Calculated properties

## rhombohedral CaCO₃(101̄4)/orthorhombic InOF(100)
r2SCAN+rVV10 results
work of separation: 1.48 J/m²
shortest distance across: 2.13 Å
interface dipole: -0.799 eV

## ilmenite-type CaSnO₃(011̄2)/tetragonal CuGaS₂(101)
r2SCAN+rVV10 results
work of separation: 0.998 J/m²
shortest distance across: 1.86 Å
interface dipole: -1.94 eV

## α-W(100)/high-temperature BaGeO₃(001)
r2SCAN+rVV10 results
remark: this method failed a lab check: work of separation
work of separation: 1.35 J/m²

## cubic LuPd(110)/trirutile-type Bi₂MgO₆(110)
r2SCAN+rVV10 results
remark: this method failed a lab check: work of separation
work of separation: 6.46 J/m²

## antiferroelectric PbZrO₃(001)/cubic TiCoSb(100)
r2SCAN+rVV10 results
work of separation: 1.88 J/m²
shortest distance across: 1.88 Å
interface dipole: -0.493 eV

## rhombohedral GeSb₂Te₄(0001)/wurtzite-stannite Cu₂CdSiS₄(010)
r2SCAN+rVV10 results
work of separation: 0.277 J/m²
shortest distance across: 3.50 Å
interface dipole: -0.0163 eV

## cubic ZnS(110)/cubic Rb₃AuO(110), lattice match 4
r2SCAN+rVV10 results
work of separation: 0.215 J/m²
shortest distance across: 3.27 Å
interface dipole: 1.84 eV

## tetragonal ZrAl₃(001)/cubic BeSe(110)
r2SCAN+rVV10 results
remark: this method failed a lab check: work of separation
work of separation: 0.762 J/m²